Simulation summary

compound, symmetry, method, remark, calculated band-gap energy [eV]
Ag6BiSbS4Se4, P1, sX-LDA, doubtful: the gap is so narrow that the bands may be crossed or inverted, 0.1